When C₆CaMg₃ (Pm, No. 6) is calculated with r²SCAN, the mean Mg–neighbor distance (5 nearest neighbors) is 2.332 Å and the mean Ca–neighbor distance (5 nearest neighbors) is 2.473 Å.